First-principles data

* tetragonal rutile O₂V, +3.6% shear deformation between [110] and [001]: SevenNet-0 (machine-learned potential) E_strain 1.718 meV per atom, shear stress τ 0.697 GPa
* C₅W₃Zr₃ in Cm, biaxially strained by +2% in the (001) plane: PET-MAD-S 1.6 (machine-learned potential) E_strain 11.19 meV per atom, mean in-plane stress σ_∥ (positive = tensile) 6.955 GPa
* Hg₃MgSe₃Te in P3m1, (112̄0) plane strained biaxially by +3%, remaining dimensions unchanged: r2SCAN E_strain 16.24 meV per atom, mean in-plane stress σ_∥ (positive = tensile) 2.734 GPa
* HfO₈W₂ in P3̄m1, biaxially strained by -1% in the (0001) plane: rev-vdW-DF2 E_strain 1.018 meV per atom, mean in-plane stress σ_∥ (positive = tensile) -1.149 GPa
* hexagonal-diamond Ge, biaxially strained by +4.5% in the (112̄0) plane: HSE06 E_strain 46.93 meV per atom, mean in-plane stress σ_∥ (positive = tensile) 6.568 GPa
* Co₄MoTi₅ in P4/mmm, biaxially strained by +1.5% in the (001) plane: SevenNet-0 (machine-learned potential) E_strain 2.399 meV per atom, mean in-plane stress σ_∥ (positive = tensile) 1.877 GPa
* Cu₂Si₂Zn in C2/m, biaxially strained by -1% in the (001) plane: PBEsol (remark: doubtful) E_strain 0.264 meV per atom
* Ga₂S₂Te in I4₁md, biaxially strained by -1% in the (110) plane: SevenNet-0 (machine-learned potential) E_strain 0.567 meV per atom, mean in-plane stress σ_∥ (positive = tensile) -0.336 GPa
* AlNb₃TiW₃ in R3, [112̄0] axis strained uniaxially by +0.75%: MACE-MPA-0 (machine-learned potential) E_strain 0.443 meV per atom, uniaxial normal stress (compression negative) 1.128 GPa
* Al₂InN₆Sc₃ in Amm2, [010] axis strained uniaxially by +1.2%: PET-OMAD-S (machine-learned potential) E_strain 1.368 meV per atom, uniaxial normal stress (compression negative) 3.301 GPa
* Sc9Al3O2 in P-3m1, -3.6% uniaxial strain along [11-20]: MACE-MPA-0 (machine-learned potential) E_strain 10.34 meV per atom, uniaxial normal stress (compression negative) -5.095 GPa
* S₃Y₂ in Fddd, (001) plane strained biaxially by +2%, remaining dimensions unchanged: CHGNet 0.3.0 (machine-learned potential) E_strain 5.450 meV per atom, mean in-plane stress σ_∥ (positive = tensile) 1.571 GPa
* Fe₂Si in P3̄m1, [0001] axis strained uniaxially by -0.8%: LDA E_strain 0.834 meV per atom, uniaxial normal stress (compression negative) -3.517 GPa
* Fe2Ru9Cu in P4/mmm, +1.5% biaxial strain in the (001) plane: MACE-MPA-0 (machine-learned potential) E_strain 6.453 meV per atom, mean in-plane stress σ_∥ (positive = tensile) 4.979 GPa
* CoNiPt in P3m1, biaxially strained by -1.5% in the (112̄0) plane: EAM (force field) E_strain 4.690 meV per atom, mean in-plane stress σ_∥ (positive = tensile) -4.119 GPa
* inverse spinel Mg₂O₄Ti in Imma, (010) plane strained biaxially by +3%, remaining dimensions unchanged: PBEsol E_strain 19.32 meV per atom, mean in-plane stress σ_∥ (positive = tensile) 9.384 GPa
* AgBCdHgSe₄ in I4̄, [100] axis strained uniaxially by +3%: PET-OMAD-S (machine-learned potential) E_strain 2.470 meV per atom, uniaxial normal stress (compression negative) 1.152 GPa
* PbTaNbV2O11 in R3m, +2% biaxial strain in the (0001) plane, other dimensions held: PET-MAD-S 1.6 (machine-learned potential) E_strain 7.360 meV per atom, mean in-plane stress σ_∥ (positive = tensile) 3.794 GPa
* Se₃Sn₄Ta₄Te in I4mm, biaxially strained by -2% in the (001) plane: r²SCAN+D3(BJ) (remark: doubtful) E_strain 9.794 meV per atom
* Fe5PtPd3Ni in P4mm, -1.5% biaxial strain in the (100) plane: SevenNet-l3i5 (machine-learned potential) E_strain 4.334 meV per atom, mean in-plane stress σ_∥ (positive = tensile) -3.314 GPa
* CoFeMn₂ in Amm2, biaxially strained by -0.5% in the (001) plane: PET-MAD-S 1.6 (machine-learned potential) E_strain 0.726 meV per atom, mean in-plane stress σ_∥ (positive = tensile) -2.367 GPa
* LaCrO3 in R-3c, +1.5% biaxial strain in the (10-10) plane: CHGNet 0.3.0 (machine-learned potential) E_strain 0.564 meV per atom, mean in-plane stress σ_∥ (positive = tensile) 1.437 GPa
* NiO₃Se in Pnma, biaxially strained by -4.5% in the (001) plane: MACE-MPA-0 (machine-learned potential) (remark: not the ground state) E_strain 28.08 meV per atom, mean in-plane stress σ_∥ (positive = tensile) -9.056 GPa
* MgZnSe2 in P-6m2, +3% uniaxial strain along [0001]: PBEsol+D3(BJ) E_strain 4.319 meV per atom, uniaxial normal stress (compression negative) 1.976 GPa